Computed values

BeCd5Te6 (#156) (+2.4% (11-20) biaxial strain) was studied in TPSS, where its theoretical E_g^dir equals 0.777 eV. PbSiC2 (#160) was studied in r2SCAN+rVV10, where its near-Fermi-level density of states (DOS, window half-width ≈ 0.2 eV) equals 0.233 states/eV per atom. Within SevenNet-0 (machine-learned potential), Au2InBi2 (#11) (-0.8% (100) biaxial strain) (remark: doubtful: it relaxed to a cell whose proportions differ from the given one's by over 8%) is found to have a total energy per atom referenced to zero strain of 0.387 meV/atom and a half-trace of the in-plane stress tensor (compression negative) of -0.274 GPa. Within r²SCAN, W3CrO12 (#8) (+1% (001) biaxial strain) is found to have a theoretical E_gap of 1.47 eV. HfH2S2 (#12) (at the lattice parameters of HfH2Se2) was studied in LDA (remark: doubtful), where its electron effective mass m* equals 0.71 mₑ. Within rev-vdW-DF2, Hf2ZrVSe8 (#12) is found to have a cell volume per atom of 24.4 Å^3/atom. KCuZnO2 (#12) was studied in r²SCAN, where its ⟨d⟩ from the Cu site to its 4 NNs equals 2.147 Å. Within r²SCAN, Mo2Ge3 (#12) (at the lattice parameters of Ta2Ge3) is found to have a near-Fermi-level density of states (DOS, window half-width ≈ 0.2 eV) of 0.637 states/eV per atom. MgZnSSe (#10) (P = 6 GPa) was studied in GGA-PBEsol, where its theoretical E_gap equals 0.00 eV. Within optB88-vdW, CuAlTiSe4 (#82) is found to have a heat of formation of -0.80 eV per atom. Cs3RbIr2Cl2Br10 (Pmm2) (at 2 GPa) was studied in BEEF-vdW, where its near-Fermi-level density of states (DOS, window half-width ≈ 0.4 eV) equals 0.633 states/eV per atom, its spin polarization near the Fermi level equals -34.39 % and its max. atomic spin moment m_s equals 0.567 Bohr magnetons. PdPt2AgO6 (#65) was studied in r²SCAN, where its distance from silver to the furthest atom in its first coordination sphere equals 2.542 Å. Within SevenNet-l3i5 (machine-learned potential), Y6ScInN8 (#10) is found to have a cell volume per atom of 14.2 Å^3/atom. AgNi3Cu3Al (#160) was studied in LDA, where its near-Fermi-level density of states (DOS, window half-width ≈ 0.2 eV) equals 0.559 states/eV per atom. Within MACE-MPA-0 (machine-learned potential), La6C2BiSb (#225) is found to have a polycrystalline shear modulus in the Voigt-Reuss-Hill approximation of 24.02 GPa, a polycrystalline Young's modulus (Hill) of 62.83 GPa, a c11 of 88.17 GPa, a c12 of 37.68 GPa, a c44 of 23.24 GPa and a Hill-averaged Poisson ratio of 0.308. Within r²SCAN, 2H-AgGaO2 is found to have a softest optical mode frequency at q = 0 (negative if unstable) of 53.34 cm⁻¹.